| Crystal | Space group | Theory | Remark | E<sub>mix</sub> (ref. Mo<sub>4</sub>S<sub>5</sub>Se<sub>3</sub> and Mo<sub>4</sub>S<sub>5</sub>Te<sub>3</sub>, both Pm) [meV/atom] |
|---|---|---|---|---|
| monoclinic Mo<sub>4</sub>S<sub>5</sub>Te<sub>2</sub>Se | Pm | PBEsol | doubtful: it includes the strain energy of another functional's geometry | -8.064 |